{"formula": "SiO2(101) (α-cristobalite, 4.9 single silanols/nm²)", "case": "band of the C-C stretch of CH3 bonded to C (one mode per cell) at the reacting site after the step O-SiMe3* + AlMe2(OiPr) → O-AlMe(OiPr)* + SiMe4 (earlier: SiMe3(NMe2) binds at O-H and loses NMe2 as HNMe2), in-plane cell area of 1.6 nm²", "xc": "r²SCAN+rVV10", "remark": "such values missed their lab check in r2SCAN+rVV10; the product may have lower forms", "harmonic wavenumber [cm-1]": 867}